DFT-r2SCAN gives Au5Ag4 in #139 a lattice constant a of 8.764 Å, a lattice constant c of 4.075 Å, a density of 15.03 g/cm³, a mean distance to the nearest neighbour of 2.892 Å and a shortest distance between two atoms of 2.886 Å.
DFT-r2SCAN predicts that Cl substituting for Te (site 2 of 5) in Hg7Se2Te5 in P1 (1 in 10) has a lattice constant a of 4.596 Å, a lattice constant b of 7.903 Å, a lattice constant c of 13.74 Å and a change in volume per atom of 0.809 %.
DFT-r2SCAN predicts that Fe substituting for Ga (site 7 of 7) in Ga7P3As3Sb in #44 (substituted fraction x = 1/14) has a lattice constant a of 3.994 Å, a lattice constant b of 3.982 Å, a lattice constant c of 39.43 Å, a mean distance from the doped site to its 4 nearest neighbours of 2.395 Å and a change in volume per atom of -0.139 %.
r2SCAN+rVV10 gives P substituting for S (site 2 of 2) in ZrPt2S2Te4 in #156 (substituted fraction x = 1/8) a lattice constant a of 3.850 Å, a lattice constant c of 16.93 Å, a mean distance from the doped site to its 3 nearest neighbours of 2.467 Å and a change in volume per atom of -0.641 %.
DFT-r2SCAN predicts that Y2C3N6 in #167 has a lattice constant a of 6.452 Å and a lattice constant c of 29.73 Å.
DFT-r2SCAN predicts that YScCu2O2Se2 in #99 has a lattice constant a of 3.777 Å and a lattice constant c of 8.740 Å.
r2SCAN+D3(BJ) gives P substituting for Te (next to 3 Hf) in Hf2TaSe4Te2 in #156 (substituted fraction x = 1/8) a lattice constant a of 3.713 Å, a lattice constant c of 19.23 Å, a mean distance from the doped site to its 3 nearest neighbours of 2.525 Å and a change in volume per atom of -1.325 %.
DFT-r2SCAN gives Al substituting for In (site 1 of 3) in Sc5In3N8 in #160 (substituted fraction x = 1/9) a lattice constant a of 3.218 Å, a lattice constant c of 62.48 Å, a mean distance from the doped site to its 6 nearest neighbours of 2.152 Å and a change in volume per atom of -1.435 %.
r2SCAN+rVV10 gives Si substituting for Pb in B1 PbSe (12.5% Si doping) a lattice constant a of 6.116 Å, a mean distance from the doped site to its 6 nearest neighbours of 2.972 Å and a change in volume per atom of -1.538 %.
DFT-r2SCAN predicts that Ag substituting for Pd (next to 8 Pd and 4 Te) in Pd5Au2Te in C2/m (1 in 20) has a lattice constant a of 5.934 Å, a lattice constant b of 5.935 Å, a lattice constant c of 8.052 Å, a mean distance from the doped site to its 12 nearest neighbours of 2.877 Å and a change in volume per atom of 0.697 %.
DFT-r2SCAN predicts that Cd5S3Se2 in #5 has a lattice constant a of 13.36 Å, a lattice constant b of 5.980 Å and a lattice constant c of 9.450 Å.
DFT-HSE06 predicts that Cl substituting for F in SrY2F8 in #123 (substituted fraction x = 1/24) has a lattice constant a of 5.416 Å, a lattice constant c of 5.943 Å, a mean distance from the doped site to its 8 nearest neighbours of 2.882 Å and a change in volume per atom of 1.988 %.
DFT-r2SCAN gives CsCaP in #129 a lattice constant a of 5.083 Å and a lattice constant c of 8.101 Å.
DFT-r2SCAN predicts that Ta substituting for Nb (next to 3 Nb, 1 Ru and 12 V) in Nb3V8Ru in #160 (11.1% Ta doping) has a lattice constant a of 5.003 Å, a lattice constant c of 24.32 Å, a mean distance from the doped site to its 16 nearest neighbours of 2.966 Å and a change in volume per atom of -0.095 %.
DFT-HSE06 gives MnB2TiO6 in #148 a lattice constant a of 4.702 Å and a lattice constant c of 14.97 Å.
DFT-r2SCAN predicts that Ca substituting for Ba in Ruddlesden-Popper Ba2ZrO4 (substituted fraction x = 1/10) has a lattice constant a of 4.182 Å, a lattice constant c of 13.37 Å, a mean distance from the doped site to its 9 nearest neighbours of 2.828 Å and a change in volume per atom of -1.398 %.
DFT-PBEsol gives Zr substituting for Co in L10 CoPt in #123 (substituted fraction x = 1/16) a lattice constant a of 2.673 Å, a lattice constant c of 3.707 Å, a mean distance from the doped site to its 12 nearest neighbours of 2.724 Å and a change in volume per atom of 2.242 %.
DFT-r2SCAN gives P substituting for Te in Hf6FeTe2 in P31m (1 in 6) a lattice constant a of 7.655 Å, a lattice constant c of 3.517 Å, a mean distance from the doped site to its 9 nearest neighbours of 2.828 Å and a change in volume per atom of -1.977 %.
DFT-PBEsol gives In substituting for Al (site 1 of 2) in PuAl3 in #166 (3.7% In doping) (remark: not the ground state) a lattice constant a of 6.072 Å, a lattice constant c of 21.33 Å, a mean distance from the doped site to its 12 nearest neighbours of 3.029 Å and a change in volume per atom of 1.130 %.
DFT-r2SCAN gives Al substituting for Zn in La6ZnBi2 in P-62m (25% Al) a lattice constant a of 8.779 Å, a lattice constant c of 4.502 Å, a mean distance from the doped site to its 6 nearest neighbours of 3.281 Å and a change in volume per atom of 0.554 %.
DFT-HSE06 predicts that Ca2MgO3 in #71 has a lattice constant a of 3.237 Å, a lattice constant b of 4.675 Å and a lattice constant c of 9.792 Å.
DFT-r2SCAN gives Ge substituting for Si in Zr5Si3N in #193 (substituted fraction x = 1/12) a lattice constant a of 7.930 Å, a lattice constant c of 5.613 Å, a mean distance from the doped site to its 13 nearest neighbours of 3.029 Å and a change in volume per atom of 0.231 %.
DFT-PBEsol predicts that Re substituting for Mn (next to 6 Mn and 8 V) in V2Mn3Al in #123 (substituted fraction x = 1/12) has a lattice constant a of 2.882 Å, a lattice constant c of 8.612 Å, a mean distance from the doped site to its 14 nearest neighbours of 2.673 Å and a change in volume per atom of 1.638 %.
DFT-r2SCAN gives Ag3Cu2InSn2 in Pm a lattice constant a of 5.817 Å, a lattice constant b of 4.407 Å and a lattice constant c of 5.860 Å.
DFT-r2SCAN predicts that Ti3Mo13 in #38 has a lattice constant a of 6.296 Å, a lattice constant b of 8.892 Å and a lattice constant c of 8.918 Å.
DFT-PBEsol predicts that a two-dimensional structure of InSb2Se has a lattice constant a of 4.028 Å and a height between the outermost atoms of 5.253 Å.
DFT-r2SCAN predicts that ZrCoSi in #62 has a lattice constant a of 6.454 Å, a lattice constant b of 3.845 Å, a lattice constant c of 7.074 Å, a density of 6.744 g/cm³, a mean distance to the nearest neighbour of 2.454 Å and a shortest distance between two atoms of 2.324 Å.
DFT-r2SCAN gives Ga substituting for Si (10-fold site) in Y5Si3 in #69 (substituted fraction x = 1/12) a lattice constant a of 10.71 Å, a lattice constant b of 10.72 Å, a lattice constant c of 13.64 Å, a mean distance from the doped site to its 10 nearest neighbours of 3.211 Å and a change in volume per atom of 0.662 %.
DFT-r2SCAN predicts that YScZnIn in #216 has a lattice constant a of 7.127 Å, a density of 5.763 g/cm³, a mean distance to the nearest neighbour of 3.086 Å and a shortest distance between two atoms of 3.086 Å.
DFT-PBEsol gives Tb3Mn3Ga2Si in P31m a lattice constant a of 6.925 Å and a lattice constant c of 3.893 Å.
DFT-HSE06 gives C substituting for O in spinel Mg2GeO4 (substituted fraction x = 1/32) a lattice constant a of 8.279 Å, a mean distance from the doped site to its nearest neighbour of 1.882 Å and a change in volume per atom of 1.140 %.
DFT-r2SCAN gives O substituting for P (site 3 of 6) in Ga3AlP3As in #25 (substituted fraction x = 1/12) a lattice constant a of 3.878 Å, a lattice constant b of 3.870 Å, a lattice constant c of 21.71 Å, a mean distance from the doped site to its 4 nearest neighbours of 2.129 Å and a change in volume per atom of -2.538 %.